[r²SCAN] yttrium monotelluride on a silicon (001) substrate: interface energy = 0.56 J/m²
[r²SCAN] strontium on a β-Ga2O3 (100) substrate: interface energy = -5.98 J/m²
[r²SCAN] ScRh on a cadmium sulfide (10-10) substrate: interface energy = -0.48 J/m²
[r²SCAN] ErAu2 on an aluminum phosphide (001) substrate: interface energy = 0.54 J/m²
[r²SCAN] calcium monosilicide on a silicon (001) substrate, with Sb segregated at the interface: interface energy = 0.47 J/m²
[r²SCAN] Hf3Si2 on a silicon (001) substrate, with P segregated at the interface: interface energy = 0.91 J/m²
[r²SCAN] Er3Si5 on a silicon (001) substrate, with Zn segregated at the interface: interface energy = 0.81 J/m²
[r²SCAN] lanthanum disilicide on an AlGaSb2 (001) substrate: interface energy = -0.57 J/m²
[r²SCAN] WB on ZnSe(001): interface energy = 2.13 J/m²
[r²SCAN] LaPt2 on a gallium nitride (000-1) substrate: interface energy = 1.13 J/m²
[r²SCAN] ScNi2 on a SiGe (001) substrate: interface energy = -0.34 J/m²
[r²SCAN] V3Pd on a SiGe (110) substrate: interface energy = 0.29 J/m²
[r²SCAN] ScGa on AlN(000-1): interface energy = 1.64 J/m²
[r²SCAN] zirconium nitride on a β-Ga2O3 (010) substrate: interface energy = 0.08 J/m²
[r²SCAN] Hf2Si on Si(110), with segregated As: interface energy = 0.91 J/m²
[r²SCAN] YGe on a zinc oxide (0001) substrate: interface energy = -5.11 J/m²
[r²SCAN] Ti5Ge3 on Si(001): interface energy = 0.59 J/m²
[r²SCAN] platinum on a zinc selenide (001) substrate: interface energy = 0.76 J/m²
[r²SCAN] MnSi on Si(001), with segregated Te: interface energy = 1.81 J/m²
[r²SCAN] YNi5 on an AlGaN2 (0001) substrate: interface energy = 1.24 J/m²
[r²SCAN] beryllium on a zinc sulfide (110) substrate: interface energy = 1.43 J/m²
[r²SCAN] Y5Ge3 on InAlAs2(001): interface energy = -0.55 J/m²
[r²SCAN] ScGa2 on AlP(001): interface energy = 0.50 J/m²
[r²SCAN] titanium disilicide on a silicon (111) substrate, with F segregated at the interface: interface energy = 0.51 J/m²